Computed values

MgSiO3 [P-1] by r²SCAN -> magnetization M 0.0 μB/atom
Cs4ZnTe5 [C2/c] by r²SCAN+rVV10 -> magnetization M 0.0 μB/atom
Zn3BeO4 [P-43m] by r²SCAN+rVV10 -> magnetization M 0.0 μB/atom
KY2ThSb2Te2 [R3m] by r²SCAN+rVV10 -> magnetization M 0.0 μB/atom
Bi6Se [R-3m] by r²SCAN+D4 -> magnetization M 0.0 μB/atom
Cu2HgSiSe4 [I-42m] by r²SCAN -> magnetization M 0.0 μB/atom
MoTe7S4O27F [P1] by r²SCAN+rVV10 (remark: the magnetic order is undecided) -> magnetization M 0.1 μB/atom
TlInTeO6 [P-421m] by r²SCAN+rVV10 -> magnetization M 0.0 μB/atom